{"compound": "intermetallic CrCo2Al", "space_group": "No. 139", "method": "DFT-PBEsol", "atomic volume [Å³/atom]": 11.2}
{"compound": "Cd7 S4 Se3", "space_group": "No. 160", "method": "DFT (LDA)", "atomic volume [Å³/atom]": 25.7}
{"compound": "As1 Gd1 O1 Zn1", "space_group": "No. 166", "method": "DFT-PBEsol", "atomic volume [Å³/atom]": 17.4}
{"compound": "Ta2ZnAl", "space_group": "I4/mmm", "method": "SCAN", "atomic volume [Å³/atom]": 15.9}